Simulation summary

Task: estimate the r²SCAN on HSE06 geometries result for $\mathrm{Zr_{In}}$-$\mathrm{V_{In}}$ in bixbyite indium sesquioxide (charge -1, spin 1/2, on the In site with 6 O at a mean 2.18 Å and the In site with 6 O at a mean 2.19 Å, about C1 symmetry, nucleus: Zr with 6 O at 1.97 to 2.26 Å, part of the defect, 5.37 Å from the atom with the most spin) (remark: this charge is never the stable one).
Answer: net spin on the atom (in its Voronoi cell) 0.000 electrons

Task: estimate the PBEsol on HSE06 geometries result for $\mathrm{Ni_{Zr}}$ in baddeleyite (zirconium oxide) (charge -2, spin 1, about C1 symmetry, nucleus: Ni with 5 O at 1.98 to 2.27 Å, part of the defect and with the most spin).
Answer: net spin on the atom (in its Voronoi cell) 1.581 electrons

Task: estimate the PBEsol on HSE06 geometries result for a complex of As incorporated on the Si sublattice and vanadium incorporated on the Si sublattice in 4H-silicon carbide (4H polytype, charge 0, spin 1, on the hexagonal site of Si and the quasi-cubic site of Si, about Cs symmetry, nucleus: Si with 4 C at 1.84 to 1.90 Å, 3.1 Å from the atom with the most spin, mean of 2 alike).
Answer: net spin on the atom (in its Voronoi cell) 0.012 electrons

Task: estimate the PBEsol on HSE06 geometries result for $\mathrm{Y_{Al}}$-$\mathrm{Y_{Al}}$ in sapphire (aluminium oxide) (charge +1, spin 1/2, about C1 symmetry, nucleus: Y with 8 O at 2.07 to 3.00 Å, part of the defect, 4.12 Å from the atom with the most spin).
Answer: net spin on the atom (in its Voronoi cell) 0.012 electrons

Q: What does r²SCAN on HSE06 geometries give for Ir on Si's site in β-Si3N4 in P63/m (charge -2, spin 1/2, about C1 symmetry, nucleus: Ir with 5 N at 2.01 to 2.43 Å, part of the defect and with the most spin) (remark: the ground state is unsure)?
A: The net spin on the atom (in its Voronoi cell) is 0.616 electrons.

Task: estimate the r²SCAN on HSE06 geometries result for $\mathrm{S_{O}}$ in HZO in No. 7 (polar orthorhombic phase, Hf and Zr in alternate (001) planes, charge -1, spin 1/2, on the O site with 1 Hf and 2 Zr at a mean 2.11 Å, about C1 symmetry, nucleus: Zr with 7 O at 2.01 to 2.34 Å, 3.83 Å from the atom with the most spin).
Answer: net spin on the atom (in its Voronoi cell) 0.030 electrons

Task: estimate the PBEsol on HSE06 geometries result for $\mathrm{Sn_{Si}}$-$\mathrm{Co_{i}}$ in diamond cubic silicon (charge +1, spin 1, about C2v symmetry, nucleus: Si with 4 Si at 2.35 to 2.39 Å and 1 Co at 2.76 Å, 2.76 Å from the atom with the most spin, mean of 4 alike).
Answer: net spin on the atom (in its Voronoi cell) 0.013 electrons

Task: estimate the r²SCAN on HSE06 geometries result for $\mathrm{Mg_{Ga}}$-$\mathrm{P_{N}}$ in wurtzite gallium(III) nitride (charge 0, spin 1/2, about C3v symmetry, nucleus: Ga with 3 N at 1.92 to 1.95 Å and 1 P at 2.23 Å, 2.23 Å from the atom with the most spin, mean of 3 alike).
Answer: net spin on the atom (in its Voronoi cell) 0.007 electrons

Task: estimate the DD-PBE0 on HSE06 geometries result for Cu on Zn's site next to In on Zn's site in wurtzite ZnO in P63mc (charge +1, spin 1/2, about C1 symmetry, nucleus: Zn with 4 O at 1.94 to 2.00 Å, 3.34 Å from the atom with the most spin).
Answer: net spin on the atom (in its Voronoi cell) 0.000 electrons

Q: What does DD-PBE0 on HSE06 geometries give for $\mathrm{Hg_{Ga}}$ in zinc-blende gallium(III) phosphide in No. 216 (charge 0, spin 1/2, about Cs symmetry, nucleus: Hg with 4 P at 2.47 to 2.54 Å, part of the defect, 2.54 Å from the atom with the most spin) (remark: probably depends on the cell's size; sensitive to the k-mesh)?
A: The net spin on the atom (in its Voronoi cell) is 0.045 electrons.

Task: estimate the DD-PBE0 on HSE06 geometries result for $\mathrm{Fe_{Ga}}$-$\mathrm{Ge_{Ga}}$ in β-gallia in No. 12 (charge 0, spin 2, on the Ga site with 4 O at a mean 1.84 Å and the Ga site with 6 O at a mean 2.00 Å, about C1 symmetry, nucleus: Fe with 6 O at 2.00 to 2.20 Å, part of the defect and with the most spin).
Answer: net spin on the atom (in its Voronoi cell) 3.705 electrons

Q: What does DD-PBE0 on HSE06 geometries give for $\mathrm{Ir_{Ti}}$ in rutile titania (charge +2, spin 3/2, about D2h symmetry, nucleus: Ti with 6 O at 1.93 to 2.06 Å, 3.63 Å from the atom with the most spin, mean of 4 alike)?
A: The net spin on the atom (in its Voronoi cell) is 0.002 electrons.

Q: What does DD-PBE0 on HSE06 geometries give for B on Ga's site next to Ga on As's site in zinc-blende GaAs in F-43m (charge +1, spin 1/2, about Cs symmetry, nucleus: Ga with 4 As at 2.45 to 2.48 Å, 6.08 Å from the atom with the most spin, mean of 2 alike) (remark: probably depends on the cell's size)?
A: The net spin on the atom (in its Voronoi cell) is 0.014 electrons.

Task: estimate the DD-PBE0 on HSE06 geometries result for $\mathrm{Hf_{Mg}}$ in magnesia in No. 225 (charge 0, spin 1, about C2h symmetry, nucleus: Mg with 6 O at 2.07 to 2.11 Å, 3.05 Å from the atom with the most spin, mean of 2 alike).
Answer: net spin on the atom (in its Voronoi cell) 0.009 electrons

Task: estimate the DD-PBE0 on HSE06 geometries result for $\mathrm{Mg_{Al}}$-$\mathrm{V_{N}}$ in wurtzite aluminum nitride (charge -1, spin 1/2, about Cs symmetry, nucleus: Al with 3 N at 1.90 Å, with the most spin).
Answer: net spin on the atom (in its Voronoi cell) 0.275 electrons

Q: What does PBEsol on HSE06 geometries give for $\mathrm{S_{O}}$-$\mathrm{Y_{Hf}}$ in monoclinic hafnium dioxide in No. 14 (charge 0, spin 1/2, on the O site with 3 Hf at a mean 2.08 Å, about C1 symmetry, nucleus: Hf with 7 O at 2.06 to 2.27 Å and 1 S at 2.76 Å, 2.76 Å from the atom with the most spin) (remark: this charge is never the stable one)?
A: The net spin on the atom (in its Voronoi cell) is -0.004 electrons.

Task: estimate the HSE result for Cd on Si's site in zinc-blende SiGe in F-43m (an ordered alloy, charge 0, spin 1, about C3v symmetry, nucleus: Cd with 4 Ge at 2.50 to 2.60 Å, part of the defect, 2.6 Å from the atom with the most spin) (remark: the ground state is unsure; probably depends on the cell's size).
Answer: net spin on the atom (in its Voronoi cell) 0.204 electrons, net s spin on the atom (in its PAW sphere) -0.006 electrons, net p spin on the atom (in its PAW sphere) 0.112 electrons, net d spin on the atom (in its PAW sphere) 0.022 electrons and net f spin on the atom (in its PAW sphere) 0.001 electrons

Q: What does r²SCAN on HSE06 geometries give for Al on Y's site next to a vacancy of O in cubic Y2O3 in Ia-3 (charge +1, spin 1/2, on the Y site with 6 O at a mean 2.28 Å, about C1 symmetry, nucleus: O with 4 Y at 2.21 to 2.35 Å, 2.21 Å from the atom with the most spin)?
A: The net spin on the atom (in its Voronoi cell) is 0.068 electrons.

Task: estimate the r²SCAN on HSE06 geometries result for $\mathrm{Al_{Si}}$-$\mathrm{H_{i}}$ in zircon-type ZrSiO$_4$ (charge -1, spin 1/2, about C1 symmetry, nucleus: O with 1 Si at 1.60 Å and 2 Zr at 2.19 to 2.20 Å, 2.19 Å from the atom with the most spin) (remark: this charge is never the stable one).
Answer: net spin on the atom (in its Voronoi cell) 0.038 electrons

Task: estimate the HSE result for N on Ge's site next to interstitial O in diamond-cubic Ge in Fd-3m (at the measured lattice, charge 0, spin 1/2, about C1 symmetry, nucleus: Ge with 4 Ge at 2.45 Å, 4.01 Å from the atom with the most spin).
Answer: net spin on the atom (in its Voronoi cell) 0.036 electrons, net s spin on the atom (in its PAW sphere) 0.005 electrons, net p spin on the atom (in its PAW sphere) 0.016 electrons and net d spin on the atom (in its PAW sphere) 0.001 electrons

Q: What does r²SCAN on HSE06 geometries give for $\mathrm{Zn_{Sn}}$-$\mathrm{H_{i}}$ in rutile stannic oxide in No. 136 (charge 0, spin 1/2, about C1 symmetry, nucleus: Sn with 6 O at 1.99 to 2.16 Å, 2.16 Å from the atom with the most spin)?
A: The net spin on the atom (in its Voronoi cell) is -0.007 electrons.

Q: What does PBEsol on HSE06 geometries give for $\mathrm{Si_{La}}$-$\mathrm{V_{O}}$ in hexagonal lanthanum(III) oxide (charge +2, spin 1/2, on the O site with 6 La at a mean 2.73 Å, about Cs symmetry, nucleus: La with 7 O at 2.38 to 2.75 Å, 6.13 Å from the atom with the most spin)?
A: The net spin on the atom (in its Voronoi cell) is 0.002 electrons.

Task: estimate the PBEsol on HSE06 geometries result for $\mathrm{P_{Si}}$-$\mathrm{P_{Si}}$ in hafnium orthosilicate in No. 141 (charge -1, spin 1/2, about C1 symmetry, nucleus: P with 3 O at 1.55 to 1.58 Å and 1 P at 2.23 Å, part of the defect, 2.23 Å from the atom with the most spin) (remark: this charge is never the stable one).
Answer: net spin on the atom (in its Voronoi cell) 0.069 electrons

Task: estimate the PBEsol on HSE06 geometries result for F on O's site next to P on Si's site in Si2N2O in Cmc21 (charge -1, spin 1/2, about C1 symmetry, nucleus: Si with 1 O at 1.64 Å and 3 N at 1.66 to 1.76 Å, 3.42 Å from the atom with the most spin, mean of 2 alike) (remark: this charge is never the stable one).
Answer: net spin on the atom (in its Voronoi cell) 0.020 electrons